Relaxed structures from a DFT study of Ge on Si's site near the interface of SiO2 on Si0.5Ge0.5(001) strained to Si

They can include metastable forms and reference structures, such as a clean host or a free molecule. Learned potentials proposed many of the starting structures, and made any amorphous part.

A periodic cell (Ge45H6O69Si88, charge -2), relaxed in r2SCAN:
208
Lattice="10.8886 0 0 0 10.8886 0 0.5626 0.159 30.5215" pbc="T T T"
O 2.867 8.153 0.107
O 8.387 2.662 0.234
Si 4.407 4.139 0.639
Si 1.694 7.087 0.593
Si 3.934 9.307 0.637
Si 1.338 1.241 0.723
Si 7.293 1.544 0.774
Si 7.506 7.353 0.772
Si 9.133 9.103 0.753
Si 9.448 3.774 0.851
Si 2.799 5.387 1.857
Ge 5.621 8.228 1.948
Si 8.317 5.487 1.991
Ge 0.139 8.237 1.96
Si 2.821 10.868 2.006
Ge 5.731 2.801 2.055
Si 8.279 10.811 2.118
Ge 0.105 2.62 2.179
Ge 4.201 6.758 3.308
Ge 4.223 1.385 3.364
Si 1.543 4.072 3.386
Ge 9.714 6.79 3.426
Si 1.498 9.547 3.43
Si 7.038 4.159 3.475
Si 6.885 9.547 3.485
Ge 9.611 1.259 3.57
Si 2.877 8.172 4.735
Si 2.892 2.766 4.78
Ge 0.176 5.381 4.843
Ge 5.565 5.424 4.828
Si 8.309 8.195 4.78
Si 8.322 2.771 4.855
Ge 0.151 10.797 4.927
Ge 5.538 10.885 4.871
Ge 1.562 1.377 6.222
Ge 6.976 1.387 6.247
Si 4.197 4.075 6.232
Ge 1.58 6.804 6.209
Ge 6.992 6.821 6.22
Si 4.155 9.496 6.216
Si 9.669 4.056 6.26
Si 9.61 9.474 6.267
Ge 5.589 2.772 7.645
Si 2.873 5.405 7.629
Si 8.303 5.393 7.605
Ge 0.155 8.167 7.626
Ge 5.583 8.21 7.622
Si 2.843 10.836 7.616
Si 8.291 10.849 7.628
Ge 0.166 2.741 7.657
Ge 4.183 1.348 9.005
Si 1.561 4.073 9.047
Si 6.998 4.086 9.047
Ge 4.201 6.801 9.049
Ge 9.646 6.762 9.018
Si 1.521 9.518 9.037
Si 6.96 9.54 9.043
Ge 9.63 1.342 9.054
Si 2.896 2.742 10.434
Ge 11.042 5.374 10.437
Si 2.861 8.208 10.436
Si 8.308 8.17 10.378
Ge 5.559 10.874 10.428
Si 8.312 2.755 10.455
Ge 5.612 5.404 10.454
Ge 11.029 10.827 10.461
Ge 1.575 1.343 11.837
Ge 1.558 6.767 11.831
Si 9.603 9.468 11.809
Si 4.168 9.566 11.838
Ge 6.928 1.39 11.858
Si 4.23 4.059 11.853
Si 9.669 4.061 11.867
Ge 7.021 6.806 11.85
Ge 11.086 2.732 13.238
Si 2.919 5.395 13.232
Ge 10.975 8.114 13.191
Ge 5.597 8.249 13.177
Si 8.231 10.791 13.156
Si 8.347 5.405 13.264
Si 2.872 10.875 13.305
Ge 5.57 2.787 13.357
Ge 9.619 1.241 14.478
Si 1.47 9.439 14.545
Si 1.607 4.071 14.642
Ge 4.273 6.846 14.6
Si 7.033 4.14 14.723
Ge 9.649 6.774 14.74
Si 6.922 9.542 14.659
Ge 4.171 1.393 14.814
Si 10.937 10.709 15.839
Si 8.387 2.652 15.938
Si 2.817 8.166 15.948
Ge 11.142 5.388 16.076
Ge 5.823 5.697 16.09
Si 8.278 8.24 16.054
Si 3.033 2.997 16.208
Ge 5.631 10.894 16.168
O 1.08 0.867 16.577
Si 10.084 3.606 17.22
Si 4.245 4.604 17.347
Si 3.997 9.592 17.344
Si 9.441 9.753 17.348
Si 7.335 1.171 17.407
Si 1.85 6.579 17.376
Si 0.808 2.001 17.696
O 2.305 2.645 17.704
Ge 6.963 7.164 17.733
O 3.087 5.638 17.92
O 8.426 10.932 17.924
H 3.093 10.525 18.075
O 5.034 3.986 18.644
H 9.644 3.982 18.578
O 6.844 2.026 18.724
O 1.139 7.216 18.707
O 10.005 8.964 18.689
Si 5.365 8.525 18.857
O 11.237 1.218 19.045
Si 6.341 3.411 19.388
O 9.627 6.405 19.447
Si 10.657 7.669 19.418
O 7.555 4.493 19.489
Si 8.032 6.056 19.621
O 5.978 9.81 19.72
O 4.785 7.506 20.029
Si 10.924 1.235 20.617
O 5.854 3.085 20.89
O 11.052 8.131 20.927
O 9.331 1.169 20.975
O 4.644 0.757 21.231
O 0.65 2.6 21.2
O 7.776 6.451 21.203
Si 5.655 10.386 21.197
O 0.701 10.776 21.248
O 3.252 2.945 21.478
Si 4.591 7.653 21.629
Si 4.706 2.305 21.704
O 7.036 10.899 21.843
O 1.606 4.959 21.895
Si 10.935 9.431 21.876
O 3.064 7.258 21.991
O 4.953 9.184 22.044
Si 8.596 0.251 22.1
Si 1.79 3.338 22.059
O 9.354 9.709 22.139
O 5.548 6.661 22.473
Si 7.076 6.163 22.637
Si 2.345 6.068 22.813
O 7.148 4.579 23.015
O 5.156 2.433 23.267
O 0.789 9.159 23.279
O 8.742 0.981 23.53
O 1.562 2.829 23.574
O 3.484 5.239 23.614
O 1.349 6.688 23.918
O 7.74 6.997 23.863
Ge 6.264 3.511 24.074
H 2.034 3.239 24.306
Si 0.688 8.061 24.456
O 10.047 7.75 24.788
Si 8.16 1.17 25.018
O 7.281 2.53 25.072
O 5.401 4.513 25.199
Si 3.929 5.165 25.158
Si 8.608 7.205 25.216
O 7.271 10.752 25.422
O 2.792 4.212 25.822
O 3.987 6.633 25.813
O 1.412 8.613 25.771
O 9.423 1.383 26.003
O 8.751 5.782 25.99
O 7.975 8.322 26.211
O 5.466 8.832 26.205
H 2.83 10.62 26.347
Si 6.919 9.533 26.443
O 0.807 2.689 26.66
Si 4.554 7.681 26.917
Si 2.162 9.454 26.935
Si 10.208 2.22 27.142
Si 2.081 3.566 27.128
O 9.379 3.586 27.45
Si 9.002 5.168 27.477
O 3.283 8.444 27.569
O 3.167 2.61 27.837
O 5.331 4.14 27.908
O 6.947 10.168 27.933
O 5.425 6.819 27.982
O 1.091 9.959 28.031
O 1.67 4.775 28.101
O 5.414 1.437 28.239
O 10.228 6.01 28.151
O 7.633 5.355 28.307
O 10.387 1.196 28.382
Si 4.617 2.813 28.528
Si 6.048 5.442 28.588
Si 6.186 0.227 29.014
Si 0.607 5.531 29.063
Si 11.045 10.766 29.087
O 9.931 9.757 29.687
O 1.413 6.736 29.772
O 5.118 10.206 29.818
H 7.754 7.277 29.863
O 7.267 0.931 29.971
O 4.473 3.12 30.105
O 10.91 4.468 30.11
H 2.463 2.311 30.248
O 5.767 5.383 30.183
O 1.008 0.332 30.368

A periodic cell (Ge45H6O69Si88, charge -1, net moment 1 μB), relaxed in r2SCAN:
208
Lattice="10.8886 0 0 0 10.8886 0 0.5626 0.159 30.5215" pbc="T T T"
O 2.867 8.149 0.119
O 8.385 2.659 0.24
Si 4.409 4.138 0.626
Si 1.694 7.078 0.584
Si 3.939 9.305 0.63
Si 1.333 1.233 0.711
Si 9.139 9.098 0.746
Si 7.291 1.537 0.766
Si 9.452 3.773 0.839
Si 7.507 7.344 0.761
Si 2.804 5.385 1.856
Ge 5.625 8.221 1.943
Ge 5.73 2.796 2.048
Si 8.32 5.486 1.989
Ge 0.142 8.228 1.958
Si 2.822 10.868 2.001
Si 8.283 10.811 2.115
Ge 0.109 2.621 2.172
Ge 4.206 6.755 3.303
Ge 4.225 1.383 3.358
Si 1.543 4.073 3.385
Ge 9.717 6.786 3.425
Si 1.498 9.546 3.425
Si 7.034 4.155 3.47
Si 6.886 9.545 3.482
Ge 9.62 1.257 3.561
Si 2.881 8.17 4.734
Si 2.894 2.762 4.78
Ge 0.179 5.384 4.843
Ge 5.565 5.424 4.826
Si 8.312 8.189 4.784
Si 8.327 2.765 4.851
Ge 0.153 10.799 4.924
Ge 5.54 10.888 4.868
Ge 1.56 1.377 6.22
Ge 6.974 1.388 6.244
Si 4.199 4.076 6.231
Ge 1.579 6.807 6.208
Ge 6.987 6.819 6.218
Si 4.158 9.5 6.213
Si 9.67 4.058 6.255
Si 9.614 9.476 6.266
Ge 5.591 2.77 7.647
Si 2.876 5.411 7.631
Si 8.306 5.397 7.608
Ge 0.156 8.166 7.63
Ge 5.584 8.21 7.623
Si 2.845 10.841 7.617
Si 8.295 10.855 7.632
Ge 0.167 2.74 7.657
Ge 4.185 1.351 9.005
Si 1.559 4.076 9.046
Si 6.995 4.09 9.05
Ge 9.652 6.762 9.02
Si 1.52 9.521 9.038
Si 6.959 9.543 9.044
Ge 9.636 1.344 9.056
Ge 4.207 6.803 9.05
Si 2.896 2.743 10.435
Ge 11.042 5.377 10.441
Si 2.862 8.208 10.439
Si 8.309 8.169 10.381
Ge 5.559 10.881 10.433
Si 8.313 2.755 10.459
Ge 5.612 5.411 10.46
Ge 11.031 10.835 10.465
Ge 1.573 1.351 11.842
Ge 1.553 6.773 11.833
Si 9.603 9.474 11.808
Si 4.173 9.569 11.844
Ge 6.924 1.396 11.86
Si 4.229 4.065 11.856
Si 9.671 4.064 11.872
Ge 7.019 6.812 11.855
Ge 11.083 2.731 13.249
Si 2.918 5.404 13.24
Ge 10.972 8.116 13.195
Ge 5.597 8.248 13.185
Si 8.228 10.799 13.159
Si 8.35 5.412 13.271
Si 2.873 10.883 13.311
Ge 5.569 2.789 13.36
Ge 9.615 1.244 14.484
Si 1.468 9.442 14.546
Si 1.603 4.076 14.648
Ge 4.276 6.848 14.607
Si 7.03 4.143 14.725
Ge 9.651 6.779 14.746
Si 6.921 9.545 14.662
Ge 4.176 1.396 14.817
Si 10.941 10.717 15.846
Si 8.385 2.655 15.945
Si 2.815 8.167 15.952
Ge 11.139 5.389 16.084
Ge 5.824 5.699 16.099
Si 8.278 8.242 16.061
Si 3.032 2.997 16.215
Ge 5.628 10.893 16.174
O 1.083 0.882 16.568
Si 10.082 3.608 17.229
Si 7.331 1.175 17.414
Si 4.246 4.602 17.354
Si 1.847 6.582 17.383
Si 3.993 9.594 17.35
Si 9.445 9.756 17.355
Si 0.808 2.003 17.704
O 2.303 2.651 17.707
Ge 6.961 7.17 17.741
O 3.084 5.638 17.912
O 8.425 10.935 17.916
H 3.081 10.534 18.063
O 5.034 3.986 18.647
H 9.637 3.988 18.584
O 6.841 2.028 18.726
O 1.139 7.221 18.709
O 10.009 8.966 18.689
Si 5.361 8.53 18.866
O 11.23 1.207 19.039
Si 6.341 3.413 19.397
O 9.627 6.409 19.442
Si 10.658 7.673 19.427
O 7.555 4.497 19.48
Si 8.035 6.056 19.628
O 5.975 9.816 19.718
O 4.782 7.506 20.028
Si 10.925 1.233 20.617
O 5.856 3.088 20.895
O 11.052 8.135 20.931
O 9.333 1.169 20.973
O 4.645 0.761 21.23
O 0.655 2.604 21.179
O 7.775 6.45 21.203
Si 5.655 10.389 21.2
O 0.704 10.778 21.248
O 3.253 2.949 21.473
Si 4.589 7.654 21.632
Si 4.705 2.308 21.709
O 7.039 10.898 21.839
O 1.606 4.962 21.889
Si 10.938 9.435 21.883
O 3.062 7.26 21.989
O 4.953 9.185 22.04
Si 8.597 0.253 22.102
Si 1.789 3.341 22.051
O 9.358 9.713 22.143
O 5.547 6.661 22.47
Si 7.074 6.162 22.64
Si 2.343 6.068 22.811
O 7.147 4.577 23.014
O 5.154 2.435 23.27
O 0.793 9.161 23.284
O 8.74 0.986 23.53
O 1.553 2.826 23.561
O 3.483 5.239 23.61
O 1.349 6.687 23.917
O 7.739 6.997 23.862
Ge 6.265 3.511 24.077
H 2.029 3.227 24.296
Si 0.689 8.059 24.458
O 10.047 7.75 24.787
Si 8.156 1.169 25.018
O 7.279 2.53 25.078
O 5.402 4.517 25.199
Si 3.928 5.163 25.154
Si 8.609 7.204 25.213
O 7.268 10.749 25.417
O 2.794 4.202 25.816
O 3.979 6.629 25.817
O 1.411 8.607 25.776
O 9.417 1.375 26.01
O 8.751 5.779 25.987
O 7.974 8.317 26.212
O 5.464 8.828 26.201
Si 6.917 9.527 26.434
H 2.826 10.62 26.351
O 0.806 2.681 26.657
Si 4.552 7.678 26.913
Si 2.163 9.45 26.936
Si 10.207 2.216 27.14
Si 2.081 3.559 27.119
O 9.382 3.583 27.455
Si 9.001 5.165 27.471
O 3.285 8.444 27.574
O 3.163 2.605 27.838
O 5.329 4.138 27.909
O 6.945 10.162 27.928
O 5.424 6.818 27.982
O 1.093 9.951 28.04
O 1.67 4.77 28.094
O 5.415 1.437 28.243
O 10.224 6.008 28.153
O 7.634 5.351 28.307
O 10.39 1.195 28.387
Si 4.613 2.81 28.523
Si 6.048 5.441 28.579
Si 6.187 0.222 29.004
Si 0.608 5.527 29.05
Si 11.042 10.761 29.083
O 9.925 9.751 29.686
O 1.415 6.728 29.77
O 5.12 10.202 29.816
H 7.763 7.271 29.851
O 7.27 0.916 29.971
O 4.466 3.118 30.104
O 10.918 4.465 30.107
H 2.458 2.296 30.23
O 5.771 5.382 30.18
O 0.994 0.316 30.381

A periodic cell (Ge45H6O69Si88), relaxed in r2SCAN:
208
Lattice="10.8886 0 0 0 10.8886 0 0.5626 0.159 30.5215" pbc="T T T"
O 2.868 8.144 0.128
O 8.384 2.657 0.243
Si 4.41 4.135 0.612
Si 1.693 7.07 0.574
Si 3.942 9.303 0.62
Si 1.329 1.225 0.698
Si 7.507 7.337 0.747
Si 9.143 9.093 0.737
Si 7.289 1.531 0.755
Si 9.455 3.771 0.826
Si 2.808 5.382 1.851
Ge 5.628 8.215 1.935
Ge 5.728 2.792 2.038
Si 8.322 5.485 1.984
Ge 0.144 8.22 1.952
Si 2.822 10.866 1.995
Si 8.285 10.81 2.11
Ge 0.114 2.622 2.162
Ge 4.21 6.751 3.295
Ge 4.227 1.38 3.35
Si 1.542 4.073 3.382
Ge 9.72 6.782 3.419
Si 1.497 9.543 3.419
Ge 9.628 1.256 3.549
Si 7.029 4.151 3.462
Si 6.885 9.542 3.475
Si 2.883 8.166 4.732
Si 2.896 2.757 4.779
Si 8.33 2.757 4.846
Ge 0.18 5.388 4.84
Ge 5.563 5.425 4.821
Si 8.313 8.184 4.786
Ge 0.153 10.801 4.919
Ge 5.54 10.89 4.862
Ge 1.556 1.376 6.215
Ge 6.971 1.388 6.239
Si 4.202 4.077 6.228
Si 9.672 4.061 6.248
Ge 1.576 6.81 6.205
Ge 6.98 6.817 6.213
Si 4.161 9.503 6.209
Si 9.619 9.478 6.264
Ge 5.593 2.768 7.649
Si 2.878 5.418 7.634
Si 8.308 5.403 7.61
Ge 0.157 8.164 7.633
Ge 5.584 8.208 7.624
Si 2.847 10.848 7.618
Si 8.298 10.861 7.636
Ge 0.168 2.738 7.657
Ge 4.188 1.353 9.007
Si 1.555 4.078 9.046
Ge 9.656 6.762 9.023
Si 1.517 9.525 9.04
Si 6.956 9.545 9.044
Ge 9.642 1.345 9.058
Si 6.992 4.093 9.052
Ge 4.212 6.805 9.052
Si 2.895 2.742 10.438
Ge 11.041 5.38 10.446
Si 2.863 8.207 10.444
Si 8.308 8.168 10.385
Ge 5.559 10.889 10.44
Si 8.314 2.754 10.465
Ge 5.611 5.417 10.467
Ge 11.033 10.842 10.471
Ge 1.57 1.359 11.849
Ge 1.548 6.78 11.838
Si 9.603 9.48 11.809
Ge 6.92 1.403 11.865
Si 4.228 4.07 11.86
Si 9.672 4.066 11.878
Ge 7.015 6.817 11.862
Si 4.177 9.571 11.851
Si 2.917 5.413 13.248
Ge 10.968 8.118 13.202
Ge 5.596 8.248 13.196
Si 8.226 10.806 13.164
Ge 11.08 2.731 13.261
Si 8.351 5.418 13.28
Si 2.874 10.89 13.318
Ge 5.567 2.792 13.366
Ge 9.612 1.247 14.492
Si 1.467 9.445 14.549
Ge 4.278 6.849 14.616
Si 1.601 4.08 14.655
Si 7.028 4.146 14.73
Si 6.921 9.548 14.667
Ge 4.179 1.397 14.824
Ge 9.652 6.782 14.754
Si 10.943 10.723 15.854
Si 8.383 2.658 15.953
Si 2.815 8.168 15.957
Ge 11.136 5.391 16.095
Ge 5.824 5.702 16.109
Si 8.278 8.245 16.069
Si 3.032 2.998 16.223
Ge 5.626 10.893 16.182
O 1.087 0.895 16.56
Si 10.081 3.61 17.24
Si 7.327 1.177 17.423
Si 4.247 4.602 17.363
Si 1.845 6.586 17.391
Si 3.989 9.595 17.357
Si 9.448 9.76 17.365
Si 0.808 2.003 17.711
O 2.302 2.655 17.711
Ge 6.962 7.176 17.749
O 3.083 5.639 17.908
O 8.424 10.937 17.912
H 3.071 10.541 18.053
H 9.633 3.994 18.59
O 6.838 2.031 18.729
O 5.035 3.987 18.651
O 1.14 7.227 18.713
O 10.011 8.968 18.691
Si 5.358 8.535 18.875
O 11.224 1.194 19.032
Si 6.341 3.416 19.407
O 9.628 6.412 19.439
Si 10.659 7.675 19.438
O 7.555 4.499 19.473
Si 8.039 6.056 19.635
O 5.973 9.823 19.715
O 4.782 7.506 20.028
Si 10.928 1.232 20.617
O 5.859 3.091 20.902
O 11.052 8.138 20.938
O 9.336 1.17 20.973
O 4.648 0.765 21.231
O 0.664 2.608 21.157
O 7.776 6.45 21.204
Si 5.657 10.393 21.204
O 0.71 10.778 21.247
O 3.257 2.953 21.475
Si 4.588 7.654 21.635
Si 4.706 2.31 21.716
O 7.044 10.897 21.836
O 1.606 4.965 21.881
Si 10.944 9.44 21.892
Si 1.789 3.344 22.043
O 3.061 7.261 21.987
O 4.956 9.185 22.038
Si 8.601 0.258 22.105
O 9.364 9.719 22.151
O 5.548 6.659 22.468
Si 7.074 6.16 22.643
Si 2.342 6.068 22.808
O 7.149 4.577 23.015
O 5.157 2.435 23.276
O 0.801 9.163 23.289
O 8.737 0.996 23.53
O 1.538 2.825 23.55
O 3.483 5.238 23.606
O 1.35 6.686 23.917
O 7.739 6.998 23.861
Ge 6.267 3.512 24.082
H 2.016 3.22 24.287
Si 0.692 8.057 24.459
O 10.049 7.749 24.787
Si 8.153 1.17 25.019
O 7.278 2.531 25.088
Si 3.927 5.162 25.149
O 5.404 4.523 25.2
Si 8.611 7.203 25.21
O 7.265 10.747 25.413
O 2.797 4.194 25.809
O 3.97 6.625 25.819
O 1.411 8.601 25.782
O 9.412 1.367 26.016
O 8.752 5.776 25.985
O 7.975 8.313 26.212
O 5.463 8.823 26.195
Si 6.916 9.523 26.425
H 2.822 10.622 26.353
O 0.804 2.675 26.652
Si 4.55 7.676 26.908
Si 2.165 9.447 26.935
Si 10.206 2.212 27.137
Si 2.08 3.553 27.108
O 9.385 3.58 27.459
Si 8.999 5.161 27.465
O 3.289 8.445 27.578
O 3.158 2.6 27.837
O 5.325 4.135 27.908
O 6.944 10.156 27.922
O 5.423 6.817 27.981
O 1.097 9.944 28.049
O 1.67 4.766 28.085
O 5.416 1.436 28.243
O 10.219 6.007 28.156
O 7.634 5.347 28.307
O 10.394 1.196 28.392
Si 4.609 2.808 28.516
Si 6.048 5.439 28.57
Si 6.187 0.217 28.992
Si 0.609 5.522 29.037
Si 11.04 10.757 29.078
O 9.919 9.746 29.682
O 1.416 6.721 29.766
H 7.768 7.264 29.838
O 5.12 10.201 29.813
O 7.271 0.903 29.969
O 4.459 3.114 30.102
O 10.927 4.461 30.104
H 2.452 2.28 30.211
O 5.773 5.38 30.176
O 0.98 0.3 30.393

A periodic cell (Ge45H6O69Si88), relaxed in HSE06:
208
Lattice="10.8886 0 0 0 10.8886 0 0.5626 0.159 30.5215" pbc="T T T"
O 2.87 8.141 0.156
O 8.374 2.661 0.275
Si 4.408 4.148 0.626
Si 1.695 7.068 0.597
Si 3.94 9.299 0.646
Si 1.329 1.209 0.713
Si 7.284 1.532 0.776
Si 7.513 7.336 0.78
Si 9.146 9.097 0.759
Si 9.446 3.772 0.854
Si 2.813 5.389 1.875
Si 8.317 5.484 2.016
Ge 0.143 8.218 1.973
Ge 5.629 8.213 1.957
Si 2.811 10.853 2.019
Ge 5.718 2.791 2.053
Si 8.281 10.811 2.127
Ge 0.118 2.617 2.173
Ge 4.209 6.755 3.318
Ge 4.217 1.378 3.364
Si 1.544 4.072 3.394
Ge 9.717 6.783 3.44
Si 1.492 9.536 3.444
Si 7.02 4.149 3.481
Si 6.884 9.544 3.493
Ge 9.626 1.257 3.563
Si 2.892 2.758 4.794
Ge 5.558 5.425 4.84
Si 2.881 8.165 4.752
Si 8.31 8.186 4.801
Si 8.325 2.757 4.857
Ge 0.181 5.385 4.853
Ge 0.147 10.8 4.936
Ge 5.534 10.892 4.875
Ge 1.552 1.376 6.228
Si 4.195 4.077 6.243
Ge 1.574 6.806 6.221
Ge 6.977 6.818 6.227
Si 4.156 9.505 6.223
Ge 6.968 1.388 6.251
Si 9.667 4.061 6.258
Si 9.611 9.479 6.279
Si 2.874 5.415 7.648
Si 8.305 5.402 7.619
Ge 0.152 8.163 7.642
Ge 5.579 8.21 7.635
Si 2.843 10.847 7.629
Si 8.292 10.861 7.648
Ge 0.161 2.738 7.667
Ge 5.589 2.769 7.659
Ge 4.183 1.354 9.015
Ge 9.651 6.762 9.031
Si 1.513 9.525 9.047
Ge 9.635 1.347 9.068
Si 1.55 4.078 9.056
Si 6.989 4.093 9.059
Ge 4.206 6.807 9.063
Si 6.951 9.546 9.054
Si 2.89 2.744 10.443
Si 8.302 8.169 10.391
Ge 5.555 10.89 10.448
Si 8.306 2.756 10.472
Ge 5.608 5.417 10.471
Ge 11.037 5.383 10.454
Si 2.855 8.21 10.451
Ge 11.028 10.841 10.476
Ge 1.542 6.782 11.847
Si 9.596 9.48 11.812
Ge 1.565 1.358 11.852
Ge 6.914 1.405 11.875
Si 4.221 4.071 11.862
Si 9.663 4.069 11.88
Ge 7.01 6.818 11.867
Si 4.167 9.575 11.854
Si 2.914 5.413 13.249
Ge 10.96 8.123 13.209
Ge 5.585 8.25 13.194
Si 8.221 10.803 13.166
Ge 11.072 2.732 13.258
Si 8.344 5.418 13.28
Si 2.867 10.89 13.322
Ge 5.556 2.794 13.37
Ge 9.609 1.248 14.491
Si 1.594 4.08 14.647
Ge 4.269 6.851 14.617
Si 1.462 9.45 14.556
Si 7.019 4.149 14.728
Si 6.911 9.548 14.664
Ge 4.168 1.397 14.828
Ge 9.64 6.785 14.754
Si 8.373 2.659 15.942
Si 10.934 10.725 15.857
Si 2.808 8.17 15.961
Ge 11.131 5.392 16.079
Ge 5.818 5.707 16.108
Si 8.256 8.241 16.067
Si 3.013 2.999 16.219
Ge 5.619 10.89 16.18
O 1.068 0.882 16.591
Si 10.07 3.615 17.221
Si 7.321 1.181 17.413
Si 4.234 4.601 17.354
Si 1.835 6.582 17.385
Si 3.985 9.594 17.36
Si 9.43 9.756 17.35
Si 0.792 2.012 17.716
O 2.283 2.663 17.702
Ge 6.949 7.174 17.758
O 3.073 5.638 17.897
O 8.416 10.94 17.895
H 3.069 10.542 18.05
O 5.03 3.985 18.633
H 9.614 4.015 18.563
O 6.832 2.04 18.712
O 1.119 7.218 18.699
O 9.997 8.956 18.664
Si 5.347 8.539 18.887
O 11.206 1.241 19.054
Si 6.329 3.417 19.397
O 9.614 6.416 19.449
Si 10.646 7.677 19.426
O 7.543 4.499 19.472
Si 8.03 6.051 19.644
O 5.958 9.827 19.723
O 4.775 7.517 20.044
Si 10.913 1.257 20.636
O 5.835 3.092 20.886
O 11.049 8.16 20.914
O 9.325 1.192 20.998
O 4.635 0.768 21.229
O 0.648 2.624 21.191
O 7.769 6.433 21.213
Si 5.645 10.401 21.208
O 0.694 10.796 21.247
O 3.241 2.954 21.486
Si 4.588 7.667 21.649
Si 4.691 2.312 21.711
O 7.033 10.908 21.833
O 1.605 4.973 21.909
Si 10.929 9.453 21.875
O 3.066 7.264 22.001
O 4.945 9.2 22.047
Si 8.588 0.259 22.109
Si 1.782 3.353 22.067
O 9.348 9.721 22.122
O 5.559 6.69 22.485
Si 7.074 6.165 22.656
Si 2.339 6.082 22.826
O 7.118 4.586 23.035
O 5.153 2.436 23.263
O 0.773 9.173 23.275
O 8.729 0.962 23.548
O 1.542 2.832 23.571
O 3.475 5.257 23.63
O 1.344 6.711 23.921
O 7.762 6.991 23.868
Ge 6.247 3.506 24.086
H 2 3.239 24.31
Si 0.686 8.083 24.458
O 10.053 7.77 24.816
Si 8.144 1.167 25.03
O 7.27 2.525 25.071
O 5.369 4.484 25.216
Si 3.912 5.16 25.17
Si 8.617 7.214 25.224
O 7.253 10.757 25.446
O 2.764 4.214 25.826
O 3.984 6.617 25.841
O 1.422 8.648 25.76
O 9.403 1.384 26.02
O 8.763 5.795 26.006
O 7.965 8.324 26.213
O 5.457 8.823 26.224
Si 6.907 9.528 26.448
H 2.834 10.643 26.395
O 0.799 2.672 26.679
Si 4.544 7.674 26.93
Si 2.162 9.46 26.942
Si 10.196 2.215 27.148
Si 2.07 3.557 27.128
O 9.383 3.588 27.469
Si 9.003 5.17 27.481
O 3.272 8.44 27.578
O 3.167 2.616 27.84
O 5.345 4.135 27.93
O 6.927 10.159 27.945
O 5.411 6.817 28.007
O 1.081 9.941 28.049
O 1.659 4.753 28.119
O 10.223 6.006 28.178
O 5.406 1.442 28.283
O 7.636 5.364 28.316
O 10.376 1.185 28.392
Si 4.608 2.82 28.534
Si 6.052 5.445 28.588
Si 6.18 0.22 29.02
Si 0.605 5.52 29.065
Si 11.032 10.754 29.082
O 9.922 9.744 29.705
O 1.421 6.709 29.794
O 5.12 10.207 29.848
H 7.781 7.253 29.873
O 7.266 0.904 29.992
O 4.437 3.145 30.112
O 10.909 4.476 30.136
H 2.492 2.253 30.241
O 5.783 5.383 30.193
O 0.979 0.308 30.386
